| Crystal | Space group | Case | Functional | Computed band-gap energy [eV] |
|---|---|---|---|---|
| orthorhombic Sn2LaKO6 | Imm2 | - | HSE06 | 3.42 |
| hexagonal PbAt2 | P63mc | +2.4% uniaxial strain along [11-20] | CAM-B3LYP | 4.53 |
| Ag2CdSiSSe3 | Cm | +2% biaxial strain in the (001) plane, other dimensions held | HSE12 | 1.68 |
| tetragonal MoNbTi3Ge3 | P4mm | - | HSE12s | 0.00 |